PBEsol (partly with r²SCAN force constants) + T-matrix and Boltzmann transport gives substitutional Au on the Ga site in indium gallium zinc oxide (space group R3m) (direction-averaged, ordered cell, neutral charge state, n_def = 1×10^20 cm^-3) (remark: the same calculation in r2SCAN missed its lab check; the real, disordered material conducts heat much less well) a lattice thermal conductivity at 200 K of 24.2 W/(m K), a lattice thermal conductivity at 400 K of 12.1 W/(m K) and a lattice thermal conductivity at 600 K of 8.16 W/(m K).
r2SCAN predicts that a Zn atom (bonded to 4 O; 3.50 Å from the defect) at interstitial H (charge -1; as H on metal; nearest metals In at 1.9 Å, In at 2.0 Å, Zn at 3.1 Å, Zn at 3.3 Å and Zn at 3.5 Å) in amorphous phase of In-Ga-Zn-O with 2:1:2 cation stoichiometry (remark: such values missed their lab check; a learned potential made the glass; usually not the lowest form at this charge; includes a lasting rearrangement of the glass) has a quadrupole coupling C_Q of ⁶⁷Zn of -22.8 MHz and a field-gradient asymmetry η of 0.79.
rev-vdW-DF2 predicts that the reaction TiCp2* → Ti(cyclo[CCHCHCHCH])(Cp)* + H* on Si-terminated C54-TiSi2(111) has a C-H distance in the transition state (breaking bond) of 1.44 Å, a magnitude of the transition state's imaginary frequency (rigid slab) of 926 cm-1, a net Bader charge on the adsorbate in the transition state of -0.18 e and a zero-point correction to the forward barrier of -0.17 eV.
scalar-relativistic r²SCAN predicts that an isolated neutral B–W atom pair (lowest-energy state found, μ > 0 for W(δ+) polarity) has a dipole moment (0.15 Å apart) of 0.41 D, a dipole moment (0.2 Å apart) of 0.47 D, a dipole moment (0.25 Å apart) of 1.06 D, a dipole moment (0.3 Å apart) of 1.24 D, a dipole moment (0.35 Å apart) of 1.31 D and a dipole moment (0.4 Å apart) of 1.27 D.
HSE06 on r²SCAN geometries gives an In atom (bonded to 6 O; 3.43 Å from the defect) at an O vacancy (charge +2; the missing O was bonded to 2 In and 1 Zn; nearest metals Zn at 2.0 Å, In at 2.4 Å, In at 2.5 Å, In at 3.4 Å and In at 3.5 Å) in amorphous phase of In-Ga-Zn-O with 5:1:3 cation stoichiometry (remark: such values missed their lab check, which had only other elements; a learned potential made the glass) a quadrupole coupling C_Q of ¹¹⁵In of 197 MHz.
PBEsol + non-self-consistent spin-orbit coupling on rescaled r²SCAN geometries predicts that an unsupported nanowire of diameter 0.59 nm with its axis along [100], made of rhodium silicide (space group P213) (wire stoichiometry Rh5Si5, 10 atoms in the 1D unit cell, temperature 300 K, axial current flow) (remark: not checked against measurements; partly reconstructed from the ideal cut) has a ballistic conductance of 1.00 G₀, a ballistic conductance per cross-sectional area of 0.284 ×10¹⁵ S/m², a ratio to the bulk's ballistic conductance per area of 2.97 and a ratio to the bulk's conductivity (at the same constant relaxation time) of 6.29.
transition-state theory on r²SCAN+rVV10 predicts that the reaction O-[C3H9Si]* + AlMe2(OiPr) → O-AlMe(OiPr)* + [C3H9Si]Me (AlMe2(OiPr) = isopropoxodimethylaluminium) at a full inhibitor layer of (dimethylamino)trimethylsilane (bound by SiMe3(NMe2) + H* → SiC3H9* + C2H7N; 2.7 per nm²), less one molecule per cell, on amorphous Al2O3 with 7.2 OH per nm² (1.11 nm² cell, gas at 10 Pa) (remark: not checked against measurements; a higher saddle may lie on the way; one patch of a glass that a learned potential made; the slab has a lower form; with estimated vibrations) has a log10 of the net rate per site in s⁻¹, ignoring competing reactions (150 °C) of -11.2, a log10 of the net rate per site in s⁻¹, ignoring competing reactions (250 °C) of -6.5 and a log10 of the net rate per site in s⁻¹, ignoring competing reactions (350 °C) of -3.4.
r²SCAN with half a core hole predicts that an O atom (neighbours Zn at 1.94 Å (which has 4 O), In at 2.13 Å (6 O), In at 2.14 Å (6 O), Zn at 2.18 Å (5 O)) in amorphous In-Zn oxide (In:Zn = 1:1) (defect-free, quenched sample 2, 1 eV broadening, energy scale calibrated to ZnO's measured peak) (remark: such values missed their lab check; a learned potential made the glass) has an onset of the O K-edge absorption (where the cross-section reaches 0.25 Mb) of 531.28 eV, a centroid of the O K-edge absorption (over 528 to 548 eV) of 538.44 eV, a peak energy of the O K-edge absorption (1st of 2 peaks) of 533.3 eV and a peak energy of the O K-edge absorption (2nd of 2 peaks) of 538.2 eV.
r2SCAN predicts that interstitial O in amorphous In-Ga-Zn oxide (In:Ga:Zn = 2:3:1) (at a site where it rests at charge 0 as a peroxide ion, with O bonded to Ga at 2.06 Å, Ga at 2.24 Å, In at 2.28 Å, and O bonded to In at 2.19 Å, In at 2.45 Å) (remark: a learned potential made the glass; not checked against measurements, and a related check on crystals missed; a single hole may be bound too weakly; one site in one model) has an effective correlation energy U of -0.44 eV.
one-shot HSE06 on r²SCAN+rVV10 orbitals and geometries gives a slab model of the orthorhombic Pca21 HfO2 (010) surface (free-standing, 2 cation layers) (polar axis: c, in-plane lattice: relaxed, reference area: as cut, adsorbates: none) (remark: not checked against measurements; the film left that phase as it relaxed, and what it became depends on the search) an excess energy per surface area (mean of both faces, relative to the crystal) of 1.673 J/m² and an energy relative to the bulk monoclinic (P21/c) phase of 1446.3 meV per cation.
harmonic transition-state theory on RPBE//rev-vdW-DF2 predicts that *Sc(CH3)Cl2 + *H → *ScCl2 + *CH4 on the mixed Al/Sc-terminated Al3Sc(111) surface (remark: the saddle is only one stage's, and another may be higher; DFT didn't follow the whole path) has a log10 of the forward rate constant in s⁻¹ (200 °C, per site at unit coverages) of 5.7, a log10 of the forward rate constant in s⁻¹ (300 °C, per site at unit coverages) of 7.1, a log10 of the forward rate constant in s⁻¹ (400 °C, per site at unit coverages) of 8.0 and a log10 of the backward rate constant in s⁻¹ (300 °C, per site at unit coverages) of 4.1.
ωB97M-V//r²SCAN+rVV10 gives the etch step (*Si)3SiH + H2(g) → (*Si)2SiH2 + *SiH (H2 breaking the Si-Si back bond) on H-terminated Si(111) with one H per top-layer Si atom (periodic surface cell, 1.15 nm² in area) (remark: r2SCAN+rVV10 missed its lab check on barriers) an activation barrier (from the adsorbed state) of 3.06 eV, a transition-state energy (relative to the separated reactants) of 3.04 eV and a reverse barrier of 2.32 eV.